Calculated properties

Compound; Symmetry; System; Method; Result
VSnGe2; Pmc21, #26; at the lattice parameters of SnSiGe2; HSE06 hybrid DFT; theoretical band gap 0.0 eV
ZnPtTiMg; F-43m, #216; -; PET-OMat-S (machine-learned potential); bulk modulus 120 GPa